Computed values

## Hg5SSe4 in R3m, (11-20) surface, 4.3 Å film
DFT (r2SCAN) results
remark: doubtful: it includes the strain energy of another functional's geometry
surface energy σ: 0.15 J/m²

## Zn4SSe2Te(11-20) slab in P3m1, slab thickness = 10.0 Å
DFT (PBEsol) results
surface energy σ: 0.28 J/m²

## ordered Zr0.5Ti0.5O2(0 1 0) slab in Pc, slab thickness = 14.9 Å
WC results
remark: doubtful: it includes the strain energy of another functional's geometry
surface energy σ: 1.22 J/m²

## FeNi in R-3m, (11-20) surface, 7.6 Å film
SevenNet-l3i5 (machine-learned potential) results
surface energy σ: 1.86 J/m²

## Zr2Rh in I4/mcm, (101) surface, 10.5 Å film
WC results
remark: doubtful: it includes the strain energy of another functional's geometry
surface energy σ: 2.05 J/m²

## ScCuS2(11-20) slab in P3m1, slab thickness = 5.6 Å
DFT (PBE) results
surface energy σ: 0.65 J/m²

## corundum-type indium oxide(0001) slab in R-3c, slab thickness = 7.4 Å
PBE+D3(BJ) results
remark: doubtful: it includes the strain energy of another functional's geometry
surface energy σ: 1.32 J/m²

## rhombohedral aluminum carbide(11-20) slab, slab thickness = 8.3 Å
PET-OMat-S (machine-learned potential) results
surface energy σ: 1.86 J/m²